Simulation summary

Crystal; Symmetry; System; Method; Remark; Lowest stable charge state [e]
Al3InAs4; P-43m; Co_In, atomically ordered alloy; r²SCAN with HSE06 band edges; this method missed its lab check; -1